1. cubic AlMo3 (Pm-3n), aluminum atoms randomly occupying molybdenum lattice sites, c = 3.1/100 per lattice site, or 4% relative to Mo sites only: GGA-PBEsol minimum Al–Al nearest-neighbor distance 2.51 Å, d_min(Al–Mo) 2.47 Å, minimum Mo–Mo nearest-neighbor distance 2.34 Å
2. tetragonal AlRe2 (I4/mmm), randomly distributed Re vacancies, c = 6.2/100 per lattice site, or 9% relative to Re sites only: GGA-PBEsol minimum Al–Al nearest-neighbor distance 2.70 Å, d_min(Al–Re) 2.56 Å, minimum Re–Re nearest-neighbor distance 2.45 Å
3. Ti3Al (P63/mmc), antisite disorder, long-range order parameter 0.75, where 1 is ordered and 0 random: GGA-PBEsol minimum Al–Al nearest-neighbor distance 2.77 Å, d_min(Al–Ti) 2.76 Å, minimum Ti–Ti nearest-neighbor distance 2.72 Å
4. cubic AlNi (Pm-3m), nickel atoms randomly occupying aluminum lattice sites, c = 6.1/100 per lattice site, or 12% relative to Al sites only: GGA-PBEsol minimum Al–Al nearest-neighbor distance 2.79 Å, d_min(Al–Ni) 2.35 Å, minimum Ni–Ni nearest-neighbor distance 2.40 Å
5. Cu3Al (Pmmn), randomly placed Al vacancies, 6.2 per 100 lattice sites, or 25% of the Al sites: GGA-PBEsol minimum Al–Al nearest-neighbor distance 3.50 Å, d_min(Al–Cu) 2.50 Å, minimum Cu–Cu nearest-neighbor distance 2.43 Å
6. PdAl (P213), antisite disorder, long-range order parameter 0.00, where 1 is ordered and 0 random: GGA-PBEsol (remark: the lattice partly rebuilt itself on relaxing; a cell changed shape, which a film might not allow) minimum Al–Al nearest-neighbor distance 2.56 Å, d_min(Al–Pd) 2.34 Å, minimum Pd–Pd nearest-neighbor distance 2.60 Å
7. monoclinic AlCu (C2/m), atomic site-swapping disorder, S_LRO = 0.50, versus 1 for the ordered crystal and 0 for random site occupancy: GGA-PBEsol (remark: not fully relaxed) minimum Al–Al nearest-neighbor distance 2.50 Å, d_min(Al–Cu) 2.31 Å, minimum Cu–Cu nearest-neighbor distance 2.36 Å
8. hexagonal NTa (P-6m2), aluminum atoms randomly occupying tantalum lattice sites, c = 11.8/100 per lattice site, or 24% relative to Ta sites only: GGA-PBEsol minimum Al–Al nearest-neighbor distance 2.45 Å, d_min(Al–Ta) 2.59 Å, d_min(Al–N) 1.86 Å, minimum Ta–Ta nearest-neighbor distance 2.78 Å, d_min(Ta–N) 2.10 Å, minimum N–N nearest-neighbor distance 2.60 Å
9. a-Ta48Al12C40, melt-and-quench method: GGA-PBEsol (remark: some light atoms bonded to each other; one sample is partly crystalline; a learned potential made the glass) d_min(Al–Al) 2.48 Å, minimum Al–C nearest-neighbour separation 1.94 Å, minimum Al–Ta nearest-neighbour separation 2.55 Å, d_min(C–C) 1.38 Å, minimum C–Ta nearest-neighbour separation 2.02 Å, d_min(Ta–Ta) 2.63 Å
10. cubic AlIr (Pm-3m), iridium atoms randomly occupying aluminum lattice sites, c = 6.1/100 per lattice site, or 12% relative to Al sites only: GGA-PBEsol (remark: a cell changed shape, which a film might not allow) minimum Al–Al nearest-neighbor distance 2.71 Å, d_min(Al–Ir) 2.44 Å, minimum Ir–Ir nearest-neighbor distance 2.55 Å
11. a-OsAl, melt-and-quench method: GGA-PBEsol (remark: a learned potential made the glass) d_min(Al–Al) 2.46 Å, minimum Al–Os nearest-neighbour separation 2.37 Å, d_min(Os–Os) 2.36 Å
12. monoclinic AlAu (P21/m), gold atoms randomly occupying aluminum lattice sites, c = 6.0/100 per lattice site, or 12% relative to Al sites only: GGA-PBEsol (remark: the perfect host distorts too; a cell changed shape, which a film might not allow) minimum Al–Al nearest-neighbor distance 2.82 Å, d_min(Al–Au) 2.50 Å, minimum Au–Au nearest-neighbor distance 2.69 Å
13. tetragonal AlTi (P4/mmm), titanium atoms randomly occupying aluminum lattice sites, c = 5.9/100 per lattice site, or 12% relative to Al sites only: GGA-PBEsol minimum Al–Al nearest-neighbor distance 2.78 Å, d_min(Al–Ti) 2.76 Å, minimum Ti–Ti nearest-neighbor distance 2.72 Å
14. cubic Ir (Fm-3m), aluminum atoms randomly occupying iridium lattice sites, concentration of 5.8 per 100 host sites: GGA-PBEsol minimum Al–Al nearest-neighbor distance 2.80 Å, d_min(Al–Ir) 2.62 Å, minimum Ir–Ir nearest-neighbor distance 2.66 Å
15. cubic NZr (Fm-3m), aluminum atoms randomly occupying zirconium lattice sites, c = 5.8/100 per lattice site, or 12% relative to Zr sites only: GGA-PBEsol minimum Al–Al nearest-neighbor distance 3.01 Å, d_min(Al–Zr) 3.06 Å, d_min(Al–N) 2.01 Å, minimum Zr–Zr nearest-neighbor distance 3.14 Å, d_min(Zr–N) 2.23 Å, minimum N–N nearest-neighbor distance 2.82 Å
16. cubic HfN (Fm-3m), aluminum atoms randomly occupying hafnium lattice sites, c = 5.8/100 per lattice site, or 12% relative to Hf sites only: GGA-PBEsol minimum Al–Al nearest-neighbor distance 2.99 Å, d_min(Al–Hf) 3.07 Å, d_min(Al–N) 2.03 Å, minimum Hf–Hf nearest-neighbor distance 3.10 Å, d_min(Hf–N) 2.20 Å, minimum N–N nearest-neighbor distance 2.83 Å
17. cubic AlPt (P213), atomic site-swapping disorder, S_LRO = 0.75, versus 1 for the ordered crystal and 0 for random site occupancy: GGA-PBEsol minimum Al–Al nearest-neighbor distance 2.57 Å, d_min(Al–Pt) 2.38 Å, minimum Pt–Pt nearest-neighbor distance 2.66 Å
18. orthorhombic AlHf (Cmcm), randomly distributed Al vacancies, c = 6.2/100 per lattice site, or 12% relative to Al sites only: GGA-PBEsol minimum Al–Al nearest-neighbor distance 2.53 Å, d_min(Al–Hf) 2.76 Å, minimum Hf–Hf nearest-neighbor distance 3.02 Å